First-principles data

Compound & Case & Method & Remark & log10[k(250 °C)/s⁻¹] for the adsorbed precursor state reacting \\
\hline
amorphous HfO$_2$ with 6.7 OH per 100 Å² of surface & reaction O-H* + HfCl4 → O-HfCl3* + HCl at a full inhibitor layer of butanoic acid (bound by nPrCOOH + OH* → C4H7O2* + H2O; 5.0 per nm²), 1.19 nm² cell, gas at 10 Pa & transition-state theory on rev-vdW-DF2//r2SCAN+rVV10 & not checked against measurements; a lower path may exist; from a constrained structure, not a true saddle; one patch of a glass that a learned potential made; with estimated vibrations & -20.2 \\